Q: What does r²SCAN+D3(BJ) give for monoclinic VSnIrS6 in Cm?
A: The average distance from the Ir site to its 6 nearest neighbors is 2.387 angstrom.